We ran rev-vdW-DF2 on SiH2Cl2(ads) → SiHCl2(ads) + H(ads) on Si-terminated CoSi2(111), iPr-amd-precovered at 1.3 nm⁻² (1.49 nm² cell, iPr-amd: N,N'-diisopropylacetamidinate) and found that its stretched Si-H bond length in the TS geometry (bond breaking) is 1.62 Å, its imaginary frequency of the transition state (magnitude, rigid slab) is 328 cm^-1, its transition-state net Bader charge of the adsorbate is -0.39 e and its ZPE(TS) − ZPE(reactant state) is -0.12 eV. We ran r2SCAN with half a core hole on an O atom (neighbours Zn at 1.89 Å (which has 4 O), In at 2.01 Å (5 O), In at 2.12 Å (6 O)) in amorphous oxide with a metal composition of In:Ga:Zn = 1:4:1 (quenched, defect-free, sample ID 5, 1 eV broadening applied, energy calibrant: measured ZnO peak) (remark: not checked against measurements; a learned potential made the glass) and found that its O K-edge XANES peak height (absolute cross section, peak 1 of 4) is 0.90 Mb, its O K-edge XANES peak height (absolute cross section, 2nd of 4 peaks) is 1.04 Mb, its oxygen K-edge X-ray absorption cross section at peak 3 of 4 is 0.66 Mb and its O K-edge XAS peak cross-section (peak 4 of 4) is 0.47 Mb. We ran r2SCAN ΔSCF on HSE06 geometries on a Si atom (bonded to 3 Si at 2.32 to 2.36 Å; 2.1 Å from the defect's centre; 4.6 Å into the Si from the interface) at a Si vacancy (charge -2; 3.4 Å into the Si from the interface) in a stack of (001)Si/SiO2 structure (model no. 3) (remark: atoms' shifts narrowly missed their lab check; one small model of the interface; the frozen core made Si's shifts 12% too large in test molecules; not converged with the cell's size) and found that its BE(Si 2p) − mean BE(Si 2p inside defect-free Si) is -1.32 eV. When W on Al's site in wurtzite AlN in P63mc (net spin 0 μB at charge +3 and 1 μB at charge +2) is calculated with DD-r2SCAN (remark: such values missed their lab check), the photoluminescence linewidth at 0 K for recombination of a conduction-band electron with the defect in charge state +3 is 0.54 eV and the full width at half maximum of the emission band at 0 K for hole capture at charge +2 is 0.56 eV. We ran DD-r2SCAN on the V_O-W_Hf complex in m-HfO2 (oxygen site having 3 hafnium neighbours, mean distance 2.08 Å, excess of spin-up over spin-down worth 1 μB at charge +3 and 2 μB at charge +2) (remark: the spin is unsure; the pair isn't bound at some charges) and found that its ΔQ (+3/+2) is 2.17 amu^½ Å and its max. atomic displacement, +3/+2 is 0.14 Å. We ran r2SCAN on r2SCAN+rVV10 geometries on MoSe2 (2H polytype, P63/mmc) containing 6.7×10²⁰ Br atoms per cm³ on 2.08% of its Se lattice sites (bulk layered material, neutral dopants in a periodic supercell, r2SCAN+rVV10 lattice constants of the pristine host) (remark: the same calculation in HSE06 missed its lab check) and found that its SOC-induced change in the optical effective mass (undoped host, rigid-band approximation, same electron concentration) is 0.0 %. We ran PBEsol on r2SCAN geometries on a recoiling B atom in BN in F-43m (bonded to 4 N, 184-atom cell at 0 K, kicked about 3° off [100], 53° from pointing at a bonded neighbour, on a line that passes 0.2 Å from the B atom 3.6 Å ahead, one trajectory after a recoil of 35.7 eV) (remark: not checked against measurements) and found that its trajectory maximum of E_pot − E_pot(perfect crystal) is 26.72 eV. We ran r2SCAN with semicore states on a Ga atom (bonded to 4 O at 1.79 to 1.88 Å) (the higher in coupling of 2 such) in amorphous gallium zinc oxide with an atomic Ga:Zn ratio of 2:1 (undefected host, quenched structure no. 4) (remark: such values missed their lab check; a learned potential made the glass) and found that its quadrupole interaction constant C_Q of the ⁷¹Ga nucleus is -16.5 MHz.